PET-OMat-S+D3(BJ) (machine-learned potential) predicts that HgZn₃Se₄ [P3m1] (remark: without LO-TO splitting) has a highest phonon wavenumber at q = 0 (without LO–TO splitting) of 234 cm⁻¹.